First-principles data

Crystal, Space group, Method, Result
Co3Ni4Cu, P2/m, EAM (force field), modulus of rigidity (Hill average) 74.91 GPa; Young's modulus E in the Hill approximation 196.6 GPa; polycrystalline Poisson's ratio ν (Hill average) 0.312; longitudinal acoustic velocity (polycrystalline average) 5.554 km/s; polycrystalline transverse sound velocity 2.903 km/s; θD^el 433.5 K
KAs4O6I, "P6/mmm, No. 191", GGA-PBEsol, modulus of rigidity (Hill average) 15.87 GPa; Young's modulus E in the Hill approximation 41.71 GPa; elastic stiffness c11 145.1 GPa; elastic stiffness c12 52.15 GPa; elastic stiffness c13 8.44 GPa